Simulation summary

formula & symmetry & case & experiment & functional & remark & result \\
\hline
Ag2CuPO4 & P1 & - & - & HSE06 & - & calculated minimum vertical gap between the valence and conduction bands 2.24 eV; calculated E$_g$ (with SOC) 1.71 eV; density 5.78 g/cc; signed distance to the hull of all other phases (positive above) 91 meV per atom \\
Ca$_7$Cu$_8$O$_{16}$Zn & P4mm & - & - & a learned potential, on a structure that the potential relaxed and DFT didn't & - & volume after relaxation with a machine-learning interatomic potential instead of DFT 11.47 Å3/atom; formation energy from a machine-learning potential on its own relaxed structure without DFT relaxation -1.875 eV per atom; energy relative to competing phases from a machine-learning potential, on a geometry optimized with the potential but not with DFT 66 meV per atom \\
C$_4$Sc$_4$Ta & C2/m & - & - & r²SCAN & the magnetic order is undecided & magnetic moment per atom 0.11 Bohr magnetons per atom \\
rock-salt HfC & Fm-3m & neutral C vacancy & - & r²SCAN & - & E$_{vac}$ (most electronegative element) 1.51 eV; change in total supercell magnetisation on introducing a vacancy 0.00 μB \\
ScRhO3 & Ibca & - & - & r²SCAN & - & magnetic moment per atom 0.00 Bohr magnetons per atom \\
vaterite BLuO$_3$ & C2/c & neutral V$_{\mathrm{Lu}}$, Lu-rich & - & r²SCAN & - & E$_{form}$ 14.12 eV \\
Cu2SiO3 & Pnma & - & - & HSE06 & - & calculated bandgap energy 2.94 eV \\
Al$_6$Cd$_2$Te$_{11}$ & P1 & - & - & derived from HSE06, and from the study of doping limits (r²SCAN+rVV10, against HSE06's band edges) & - & width of the Fermi-level window between the doping limits 0.93 eV \\
CsOH·3H2O & P21/c & - & - & r²SCAN+rVV10 & - & magnetic moment per atom 0.00 Bohr magnetons per atom \\
O$_4$RbRe & Pnma & - & O4RbRe (I41/a): formation enthalpy -1.9051 eV/atom (298 K) & r²SCAN+rVV10 & - & heat of formation -2.03 eV per atom \\
IrPt3Si2 & Pmmm & (103) surface & - & r²SCAN & - & surface formation energy 1.92 J/m² \\
LiCa3AlAs2S2 & R3m & - & - & G0W0 from r²SCAN (with r²SCAN's spin-orbit coupling added) & - & calculated G0W0+SOC direct band gap 1.84 eV; calculated G0W0+SOC direct–fundamental gap difference 0.20 eV \\